According to PBEsol (partly with r²SCAN force constants) + T-matrix and Boltzmann transport, a silicon substitutional in cubic diamond (carbon) (neutral, 1e20 defects/cm³) (remark: the same calculation in r2SCAN missed its lab check) has a kL (T = 200 K) of 1980 W/m·K, a kL (T = 400 K) of 681 W/m·K and a kL (T = 600 K) of 513 W/m·K.